C18H19F2FeN6O3S2 [Cc]
functional: rVV10
remark: doubtful
direction-averaged hole mass mh (harmonic mean): 7.481 m_e

YMnC₂ [Cmcm, no. 63], up-up-down-down magnetic structure
functional: LDA
theoretical electronic band gap: 0.00 eV

Cs₂Eu₂AsSb [P4mm, no. 99]
functional: SevenNet-0 (machine-learned potential)
remark: doubtful: it relaxed to a cell whose proportions differ from the given one's by over 8%
Voigt–Reuss–Hill shear modulus: 7.77 GPa
VRH-averaged elastic modulus E: 20.00 GPa
elastic constant C11: 26.63 GPa
elastic constant C12: 13.23 GPa
elastic constant C13: 9.91 GPa
elastic constant C33: 22.65 GPa

B4N2PAs [Cm]
functional: PBEsol
ΔEf: -0.12 eV/atom

Ti₃Ni₄ [I4/mmm, no. 139]
functional: r2SCAN
elastic constant C33: 268.7 GPa
elastic constant C44: 73.63 GPa
Hill-averaged Poisson ratio: 0.373

Sc4SnTe3 [Pm-3m]
functional: GAM
Hill-averaged Poisson ratio: 0.305
longitudinal sound speed in the polycrystalline material: 4.002 km/s
transverse wave speed cT in a polycrystalline solid: 2.119 km/s
θD from elastic constants: 237.5 K

Ca₂LaInS₄ [Imma, no. 74], Imma site ordering, fraction of unlike pairs = 62%
functional: PBEsol
volume per atom: 24.5 A^3/atom

Pd₃Tl₂SeS [R3m, no. 160]
functional: BLYP
theoretical electronic band gap: 0.00 eV

Mn₇Fe [Fm3̄m, no. 225]
functional: MACE-MPA-0 (machine-learned potential)
ΔEf: 0.00 eV/atom

Ti₄Ir₂Si₃Ge [Amm2, no. 38]
functional: r²SCAN+SOC
DOS within ~0.4 eV of EF: 0.496 states/eV per atom

InAgO [Cmme, no. 67]
functional: r²SCAN+rVV10
DOS within ~0.2 eV of EF: 0.102 states/eV per atom

Be₂Zn₃S₄Te [R3m, no. 160]
functional: PBEsol
volume per atom: 18.8 A^3/atom

YbMn₂Sn₂ [I4/mmm, no. 139]
functional: r2SCAN
remark: not the ground state; 4f moments left out
DOS within ~0.2 eV of EF: 0.439 states/eV per atom
spin polarisation in the vicinity of the Fermi level: -11.96 %
largest atomic spin magnetic moment: 4.014 μ_B

NbMo₃C₄ [Fmm2, no. 42]
functional: r²SCAN+rVV10
remark: doubtful: it includes the strain energy of another functional's geometry
ΔEf: -0.23 eV/atom

PuRh₃ [Pm3̄m, no. 221], biaxial ε∥ = +3.6%, (111) plane
functional: LDA
lowest optical-branch frequency at the BZ center (negative for an imaginary mode): 61.70 cm^-1

CaInSn [P63/mmc], at 2 GPa
functional: HISS
theoretical electronic band gap: 0.00 eV